First-principles data

1. cod adlayer on Ir(111), 1.61 nm² cell, cod: 1,5-cyclooctadiene: rev-vdW-DF2 work function (0.6 per nm²) 4.81 eV, mean Bader charge per adsorbate (0.6 per nm²) -0.04 e, work function (1.2 per nm²) 4.35 eV, mean Bader charge per adsorbate (1.2 per nm²) -0.18 e, work function (1.9 per nm²) 4.05 eV, mean Bader charge per adsorbate (1.9 per nm²) -0.26 e
2. Cu (Fm3̄m), isolated [110] nanowire with a diameter of 1.99 nm, made, 69 atoms per unit cell: DFT-r2SCAN (remark: this method missed its lab check on elements' work functions) work function 4.59 eV